Simulation summary

r2SCAN meta-GGA run on KNaGeF₆ [#62] finished: formation enthalpy = -2.95 eV atom⁻¹
r2SCAN meta-GGA run on LaRuIrGe2 [I-4m2] finished: formation enthalpy = -0.83 eV atom⁻¹
r2SCAN meta-GGA run on Na₂RuO₄ [#14] finished: formation enthalpy = -1.47 eV atom⁻¹
r²SCAN+rVV10 run on Nb2IrS6 [C2/m] finished: formation enthalpy = -0.94 eV atom⁻¹
r2SCAN meta-GGA run on TiZnBi [I4/mmm] finished: formation enthalpy = -0.21 eV atom⁻¹
r²SCAN+U run on LiEuNiF₆ [#163] finished: formation enthalpy = -3.22 eV atom⁻¹
r²SCAN+rVV10 run on CsNdZnTe₃ [#63] finished: formation enthalpy = -1.31 eV atom⁻¹
r²SCAN+rVV10 run on C₂₄H₃₁KN₄O₁₆ [#2] finished: formation enthalpy = -0.32 eV atom⁻¹
r2SCAN meta-GGA run on YBi2IrO8 [Cmmm] finished: formation enthalpy = -1.52 eV atom⁻¹
r²SCAN+rVV10 run on C₁₆H₁₃NO₃ [#4] finished: formation enthalpy = -0.19 eV atom⁻¹
r2SCAN meta-GGA run on Ag₂Cr₂USe₆ [#12] finished: formation enthalpy = -0.83 eV atom⁻¹
r²SCAN+U run on NiCo₂AsO₆ [#146] finished: formation enthalpy = -1.34 eV atom⁻¹
r2SCAN meta-GGA run on Gd₁₆Ir₄In₄O [#216] finished: formation enthalpy = -0.81 eV atom⁻¹
r²SCAN+rVV10 run on tachyhydrite (CaMg₂Cl₆·12H₂O) finished: formation enthalpy = -1.38 eV atom⁻¹
r²SCAN+U run on Fe₄O₅F₃ [#2] finished: formation enthalpy = -1.86 eV atom⁻¹
r2SCAN meta-GGA run on Ca₂Zn₄InAl₃ [#115] finished: formation enthalpy = -0.29 eV atom⁻¹
r2SCAN meta-GGA run on Sc4GePTe2 [P2/m] finished: formation enthalpy = -1.39 eV atom⁻¹
r2SCAN meta-GGA run on V₂Zn [#69] finished: formation enthalpy = -0.06 eV atom⁻¹
r²SCAN+U+rVV10 run on Fe₂SnBr₆Cl₂ [#147] finished: formation enthalpy = -0.73 eV atom⁻¹
r2SCAN meta-GGA run on Sc6VTe2 [P-62m] finished: formation enthalpy = -0.62 eV atom⁻¹
r2SCAN meta-GGA run on Sc₂ZrInN [#123] finished: formation enthalpy = -1.17 eV atom⁻¹
r2SCAN meta-GGA run on La₆CoIr₂Pd [#146] finished: formation enthalpy = -0.51 eV atom⁻¹
r2SCAN meta-GGA run on CuAu3Ge [P21/m] finished: formation enthalpy = 0.07 eV atom⁻¹
r2SCAN meta-GGA run on La₂Pd₄Zn₃Ga [#115] finished: formation enthalpy = -0.71 eV atom⁻¹
r2SCAN meta-GGA run on ScGa₂Al₆ [#12] finished: formation enthalpy = -0.13 eV atom⁻¹
r2SCAN meta-GGA run on La₄PdSn₈ [#25] finished: formation enthalpy = -0.75 eV atom⁻¹
r2SCAN meta-GGA run on La₃Ni₃Ru [#12] finished: formation enthalpy = -0.21 eV atom⁻¹
r²SCAN+U run on Cu3Mn(PO4)4 [Pm] finished: formation enthalpy = -1.82 eV atom⁻¹
r2SCAN meta-GGA run on Hf2Zr [Cmcm] finished: formation enthalpy = 0.00 eV atom⁻¹
r2SCAN meta-GGA run on K₄NpF₁₀ [#87] finished: formation enthalpy = -3.13 eV atom⁻¹
r2SCAN meta-GGA run on CoPd₅Pt₆ [#71] finished: formation enthalpy = -0.06 eV atom⁻¹
r²SCAN+U run on KMnF3 [Imma] finished: formation enthalpy = -3.04 eV atom⁻¹